Computed values

Al0.67Sc0.33N:Ca (rock salt, 6.25 cation% Ca, 2.08% of N sites vacant for charge compensation), cell and ions relaxed to zero stress, single Al29Sc16Ca3N47 SQS cell
functional: r2SCAN+rVV10
remark: not checked against measurements
lattice constant a: 4.272 Å